When normal O site near the interface of an amorphous HfO2 film on amorphous In2O3 (0.7 Å into the amorphous HfO2 from interface 2, total charge +1, reaction: O-H → H on another O, sought towards the channel's middle) is calculated with HSE06 + transition-state theory with a kT/h prefactor (remark: one path at one site in one model; not checked against measurements), the base-10 logarithm of the zero-point-corrected forward rate in s⁻¹ at 125 °C is 3.9, the base-10 logarithm of the zero-point-corrected forward rate in s⁻¹ at 400 °C is 7.8, the common logarithm of the zero-point-corrected back-reaction rate in s⁻¹ at 125 °C is 1.1 and the common logarithm of the zero-point-corrected back-reaction rate in s⁻¹ at 400 °C is 6.1.
When a threefold-coordinated As with a dangling bond (bonded to one Al, one Ga and one In) near the interface of Al2O3 on As-terminated (001) In0.5Ga0.5As (1.0 Å into the In0.5Ga0.5As from interface 2, the lower As-terminated (001) face of In0.5Ga0.5As against Al2O3, total charge 0, reaction: As• + H2 → As-H + H) is calculated with RPBE + transition-state theory with a kT/h prefactor (remark: one path at one site in one model; the released atom ends up bonded, not free; no saddle lies above both ends; not checked against measurements), the base-10 logarithm of the zero-point-corrected forward rate in s⁻¹ at 125 °C is 3.5 and the base-10 logarithm of the zero-point-corrected forward rate in s⁻¹ at 400 °C is 7.6.